cubic Ga7AlAs8 (F-43m), point defect Mn_i, an ordered alloy by DD-RSH-CAM -> distance from the Mn atom to its nearest neighbour, As (charge +2) 2.54 Å, distance from the Mn atom to its nearest neighbour, As (charge +1) 2.51 Å